With DFT-HSE06, we obtain for TaAlRu [Pmma] a mean atomic volume of 15.4 Å3/atom.